First-principles data

DFT-r2SCAN run on TiNb2Ge in Cmcm finished: density of states within about 0.2 eV of the Fermi energy = 0.701 states/eV per atom, Hill-averaged shear modulus GH = 52.04 GPa, Hill-averaged Young's modulus = 141.2 GPa, polycrystalline Poisson's ratio ν (Hill average) = 0.357, polycrystalline longitudinal sound velocity = 5.542 km s⁻¹, shear sound speed (polycrystalline) = 2.613 km s⁻¹